DFT results

With PET-OMat-S (machine-learned potential), we obtain for RhPt2Ga2 [P-3m1, No. 164] an elastic constant C44 of 47.99 GPa, a Poisson's ratio (Hill average) of 0.351, a longitudinal speed of sound in a polycrystal of 4.227 km/s, a transverse speed of sound in a polycrystal of 2.023 km/s and an elastic Debye temperature of 269.2 K.
Calculations on Ba2SrGe6 [Immm] with r2SCAN+SOC yield a density of states within about 0.4 eV of the Fermi level of 0.305 states/eV per atom.
With optB86b-vdW, we obtain for a (110)-oriented TiW2Mn surface [F-43m, No. 216] (4.3 Å thin film) a work function of 4.6 eV.
With r²SCAN, we obtain for BaCaMn2O5 [P4/mmm, No. 123] (remark: not the ground state) a density of states within about 0.4 eV of the Fermi level of 0.174 states/eV per atom, a spin polarisation near the Fermi level of 99.43 % and a largest spin moment on one atom of 3.687 μB.
Calculations on a (110)-oriented inverse Heusler Mn2CoSb surface (6.3 Å thin film) with PET-OMat-S (machine-learned potential) yield a surface energy of 1.1 J/m2.
Calculations on Pt on a lattice site (Pt_Ir) in Ir (site fraction 1/27) with GGA-PBEsol yield a substitution energy of 0.3 eV.
Calculations on K2NaInP2 [C2/c, No. 15] with HSE yield a calculated widest gap near the Fermi level of 1.910 eV and a calculated gap between filled and empty levels of 1.910 eV.
With HSE, we obtain for the (101) surface of La3Cu4P4O2 [I4/mmm] (11.8 Å film) a calculated band gap of 0.0 eV.
With GGA-PBEsol, we obtain for a (001)-oriented SrZnCl4 surface [I4_1/a, No. 88] (14.3 Å thin film) an ionization energy of 7.6 eV.
With GGA-PBEsol, we obtain for the (100) surface of Au2Cu2SnBi [I4mm] (8.4 Å film) a surface energy of 0.9 J/m2.
Calculations on an As-for-S substitution (As_S) in Rb2NiS2 [Immm, No. 71] (25% As-doped) with r²SCAN yield a net spin moment of the cell of 1 μB and a largest spin moment on one atom of 0.340 μB.
Calculations on Hf substituting for Sc in BaScAu [P4/nmm] (1 in 8) with HSE (remark: doubtful: it includes the strain energy of another functional's geometry) yield a substitution energy of 0.6 eV.
With PET-OMAD-S (machine-learned potential), we obtain for Li5CuSb2S8 [P1, No. 1] a formation energy of -0.8 eV/atom.
Calculations on a (11-20)-oriented Cd2Zn3S2Se3 surface [R3m, No. 160] (6.0 Å thin film) with r²SCAN yield an electron affinity of 3.7 eV.
Calculations on Sc2PdCu [Fm-3m] with GGA-PBEsol yield a density of states within about 0.4 eV of the Fermi level of 0.750 states/eV per atom.
With HSE, we obtain for a (100)-oriented Cd4HgS4Te surface [Imm2, No. 44] (8.5 Å thin film) an electron affinity of 4.1 eV.